Compound  System  Functional  Remark  Reactive adsorption energy (against half a free [AlMe2Cl]2 molecule) [eV]
AlMe2Cl adsorbed on bare β-Si3N4(10-10)  coverage 0.76 per nm², reacted: split into AlCH3 (on N), CH3 (on Si) and Cl (on Si), 1 Al-C and 1 Al-Cl bonds opened  RPBE-D3//r2SCAN+rVV10  not checked against measurements  -6.28